The reaction F* + RuO4 → RuO4F* (bound by one of its O in the place of that F) on amorphous SiO2 with a surface F density of 4.1 nm⁻² (A = 1.45 nm² per cell) was studied in HSE06-D3(BJ)//r2SCAN+rVV10 (remark: not checked against measurements; one patch of a glass that a learned potential made; the product is barely a minimum; the slab has a lower form), where its reaction energy to the adsorbed products, relative to the separated reactants equals 1.12 eV.
A chromium substitutional on silicon (Cr_Si) in zinc-blende GeSi was studied in DFT-r2SCAN, where its number of unpaired electrons in the 0 charge state equals 2, its number of unpaired electrons in the -1 charge state equals 3, its m_loc(Cr), q = 0, PAW-sphere projection equals 2.73 Bohr magnetons and its m_loc(Cr), q = -1, PAW-sphere projection equals 2.95 Bohr magnetons.
Al0.75Sc0.25N:Hf with compensating cation vacancies, layered hexagonal with the layers fixed flat, cation-site fractions 6.25% Hf and 2.08% vacant (0 GPa, Al32Sc12Hf3N48 quasirandom supercell, single configuration) was studied in DFT-PBEsol (remark: not checked against measurements), where its relative energy with respect to the wurtzite phase equals 47.9 meV per formula unit.
Interstitial Pd in ZrO2 in Pca21 (with the pure elements as reservoirs) was studied in r2SCAN with HSE06 band edges (remark: a lower state may be missing; not checked against measurements), where its formation energy (EF = Eg/2) equals 5.03 eV and its most stable charge state with the Fermi level at midgap equals 1 e.
The reaction BCl3(g) → BCl2* + Cl* (dissociative adsorption; BCl2 goes to the Si rest atom and Cl to the Si adatom) at an adatom and the nearest rest atom (bare Si and bare Si) on clean Si(111)-2×2 with adatoms (in-plane supercell area of 1.54 nm²) was studied in r2SCAN+rVV10, where its new B-Si bond length in the product equals 2.02 Å and its new Cl-Si bond length in the product equals 2.07 Å.
an isolated pair of neutral Ca and Ti atoms (lowest electronic state found, relative to the separate atoms) was studied in scalar-relativistic Hartree-Fock (remark: not checked against measurements), where its interaction energy at a separation of 1.1 Å equals 59.69 eV, its interaction energy at a separation of 1.2 Å equals 42.09 eV, its interaction energy at a separation of 1.3 Å equals 29.78 eV, its interaction energy at a separation of 1.4 Å equals 21.21 eV, its interaction energy at a separation of 1.5 Å equals 15.31 eV and its interaction energy at a separation of 1.6 Å equals 11.29 eV.
An O atom (bonded to 4 In; 3.97 Å from the defect) at interstitial H (charge +1; as a hydroxyl; nearest metals Ga at 2.4 Å, In at 2.7 Å, Ga at 2.8 Å, Zn at 2.9 Å and In at 3.5 Å) in amorphous InGaZnO4 of low density (5.53 g/cm³) was studied in LAK on r2SCAN geometries (remark: such values missed their lab check; a learned potential made the glass), where its ¹⁷O QCC (C_Q) equals 2.01 MHz.
Within HSE06 + Boltzmann transport with a constant mean free path, SrPtSn in Pnma (r2SCAN structure, axes b < a < c) (remark: the same calculation in r2SCAN missed its lab check; the mean Hall coefficient's sign depends on the scattering that is assumed) is found to have a normal Hall coefficient at 295 K (low field along a, negative for n-type conduction) of 1.65 ×10⁻¹⁰ m³/C, an initial slope dρ_H/dB of the ordinary Hall resistivity for B ∥ b at 295 K (negative if electron-like) of -2.58 ×10⁻¹⁰ m³/C, an initial slope dρ_H/dB of the ordinary Hall resistivity at 295 K for B ∥ c (negative if electron-like) of -0.334 ×10⁻¹⁰ m³/C and an ordinary Hall coefficient R0 in the weak-field limit at 295 K, averaged over directions (negative for electron-like carriers) of -0.420 ×10⁻¹⁰ m³/C.